DFT results

Task: estimate the DD-PBE0 on HSE06 geometries result for C on B's site next to C on N's site in h-BN in P63/mmc (at the measured lattice, charge +1, spin 1/2, about C2v symmetry, nucleus: C with 2 N at 1.36 Å and 1 C at 1.43 Å, part of the defect, 1.43 Å from the atom with the most spin).
Answer: isotropic ¹³C hyperfine coupling a -25.1 MHz, axial ¹³C hyperfine coupling b (A∥ = a + 2b) -1.13 MHz and net spin on the atom (in its Voronoi cell) 0.023 electrons

Q: What does HISS give for interstitial H near the interface of Si₃N₄ on the polar faces of GaN (1.0 Å into the amorphous Si3N4 from interface 1, the Ga face, (0001), of GaN against Si3N4, bonded to 1 N at charge +1, bonded to 1 Si at charge -1) (remark: one site in one model; the defect moves or rebonds away from this site; the same calculation in HSE06 missed its lab check)?
A: The transition level above valence band of GaN (+1/-1) is 3.36 eV.

Task: estimate the harmonic transition-state theory on RPBE//rev-vdW-DF2 result for the reaction Si3H8* → SiH3SiHSiH3* + H* on Si-terminated IrSi(011) (axes b < a < c) precovered with 8.9 Cl per nm² (1.57 nm² cell) (remark: any barrier to entering the layer is left out).
Answer: log10 of the reaction probability per collision from the gas (300 °C, if the layer doesn't block it) -26.0

Q: What does DD-PBE0 on HSE06 geometries give for B on Al's site next to Mg on Al's site in wurtzite AlN in P63mc (charge 0, spin 1/2, about Cs symmetry, nucleus: B with 3 N at 1.47 to 1.54 Å, part of the defect, 2.77 Å from the atom with the most spin)?
A: The isotropic ¹¹B hyperfine coupling a is -0.25 MHz, the axial ¹¹B hyperfine coupling b (A∥ = a + 2b) is 0.66 MHz, the quadrupole coupling eQVzz/h of ¹¹B is 3.59 MHz and the net spin on the atom (in its Voronoi cell) is 0.000 electrons.

Q: What does r2SCAN+rVV10 give for the band of the Si-C stretch of CH3 bonded to Si (one mode per cell) at the reacting site before the step Cl* + SiMe3* → SiMe3Cl (earlier: SiMe3Cl dissociates at its bond to Cl) on pristine Mo(110) slab (1.1 nm² cell)?
A: The mean length of the stretching bonds is 1.895 Å and the Cartesian force constant between the bond's two atoms (along the bond) is 12.0 eV/Å².

Q: What does TASK on r2SCAN geometries give for GaP (F-43m) with Si replacing 1.56% of the P atoms (3.9×10²⁰ cm⁻³) (periodic array of neutral dopants, at the undoped r2SCAN lattice, no spin-orbit coupling) (remark: the same calculation in HSE06 missed its lab check)?
A: The theoretical change in the band gap on doping (between the host-like band edges) is -0.106 eV.

Q: What does PBEsol on r2SCAN geometries give for vacancy-mediated Co diffusion in rhodium silicide (RhSi) in #62 (on Si's site, paired with a vacancy of Si, axes b < a < c) (remark: not checked against measurements; activation energies built on it missed their lab check)?
A: The migration barrier (along [010]) is 0.55 eV, the upper bound on the migration barrier (in all three dimensions) is 1.79 eV and the top of the highest hop in which the guest moves (above the lowest guest-vacancy pair) is 0.28 eV.

Q: What does DFT (r2SCAN) give for an In atom (bonded to 6 O; 3.75 Å from the defect) at an O vacancy (charge +2; the missing O was bonded to 2 In and 1 Ga; nearest metals Ga at 2.2 Å, In at 2.5 Å, Ga at 2.5 Å, In at 2.9 Å and In at 3.5 Å) in amorphous In-Ga-O with In:Ga = 1:2 (remark: not checked against measurements; a learned potential made the glass; without the cell's charged background, about 0.2 eV higher per unit of positive charge; with the core hole its sign may differ)?
A: The initial-state In 1s binding-energy shift (relative to its element's mean in the defect-free film) is 0.05 eV and the initial-state In 1s binding-energy shift (relative to the same atom without the defect) is 0.05 eV.